Computed values

Crystal  Symmetry  Case  experiment  Theory  Remark  Electron affinity [eV]
ordered Hf0.5Zr0.5PI0.5Cl0.5  -  free-standing 2D crystal  -  WC  -  4.49
rhombohedral MoSTe  R3m  free-standing 2D crystal, 2 layers thick  -  WC  doubtful  3.43
chalcopyrite BeSiAs2  I-42d  (110) surface, 3.8 Å film  -  r2SCAN  -  4.33
epsilon-GaTe  P-6m2  free-standing 2D crystal, 2 layers thick  -  PBE+D3(BJ)  doubtful  3.94
orthorhombic LiSi2N3  Cmc21  (1 1 0) slab, 13.8-Å-thick slab  -  PBEsol  -  1.88
MgS  -  (001) film, about 10 Å thick  -  HSE06@PBE  -  2.31
monoclinic MgSiO3  C2/m  (0 0 1) slab, 11.1-Å-thick slab  -  HSE06@PBE  -  3.12
hexagonal WSeTe  P63mc  free-standing 2D crystal, 2 layers thick  -  HSE06  doubtful  3.08
gamma-GaSe  R3m  sheet, 2 layers  GaSe (phase not stated): electron affinity 3.35 eV  r²SCAN+D3(BJ)  -  3.79
MgO  Fm-3m  (001) surface, 6.3 Å film  MgO (rocksalt, Fm-3m): electron affinity 0.85 eV (300 K)  PBEsol  -  1.74
zinc-blende CdO  -  (1 1 0) slab, 10.9-Å-thick slab  -  r²SCAN+D4  -  5.19
AlN  -  film with its surfaces parallel to the (10-10) planes, approximately 8 Å thick  -  r2SCAN  -  2.79